NbW2SnS8 in P3m1, In substituting for W (InW) (site 2 of 2), substitution level 1/6 by rVV10 -> DOS near E_F (about ±0.4 eV) 0.394 states/eV per atom
Sc5Ge2Te2 in Cmce, Sn substituting for Ge (SnGe), substitution level 1/8 by PBEsol -> DOS near E_F (about ±0.4 eV) 0.812 states/eV per atom
TaPd2(001) surface in I4/mmm, 16.7 Å thin film by optB88-vdW -> DOS near E_F (about ±0.2 eV) 0.634 states/eV per atom
Mg2TaAlB8 in P6/mmm, neutral Al vacancy (VAl), 48-atom host supercell by PBEsol -> DOS near E_F (about ±0.4 eV) 0.203 states/eV per atom
Ag3Te in Pm-3m by PBEsol -> cell volume per atom 19.1 A^3/atom
La2NiAl4Ge2 in I4/mmm, Sr substituting for La (SrLa), substitution level 1/8 by HSE06 -> substitution energy E_sub 0.94 eV
MnB2TiO6 in R-3, neutral antisite Ti on the Mn sublattice (TiMn), 40-atom host supercell by r²SCAN -> average outward displacement of the defect's nearest neighbors -0.094 Å, maximum host-atom displacement 0.101 Å
MgSiPAs(010) surface in Cc, 16.5 Å thin film by HISS -> calculated minimum direct energy gap 1.939 eV
Nb2PtGa3 in P63/mmc by HSE06 (remark: doubtful: it includes the strain energy of another functional's geometry) -> formation energy from the elements -0.63 eV/atom
V2In(110) surface in I4/mmm, 11.2 Å thin film by HSE06 -> calculated electronic band gap 0.00 eV
Na4GaI5 in C2/m by HSE06 -> cell volume per atom 34.8 A^3/atom
Sc2Ru12P7 in P-6 by r²SCAN -> DOS near E_F (about ±0.4 eV) 0.491 states/eV per atom
VW2Si6 in C222, neutral C interstitial, 36-atom cell by LDA -> DOS near E_F (about ±0.4 eV) 0.249 states/eV per atom
TaPd6Cu5, film with its surfaces parallel to the (010) planes, approximately 12 Å in thickness, {110}-oriented in the parent tetragonal frame, gold in place of the outermost copper by OFR2 -> work function 4.85 eV
Pt4Pd3(100) surface in Immm, 5.5 Å thin film by LDA -> work function 5.45 eV
rock-salt zirconium carbide in Fm-3m, Ge substituting for C (GeC), substitution level 1/16 by PET-MAD-S 1.6 (machine-learned potential) -> substitution energy E_sub 2.51 eV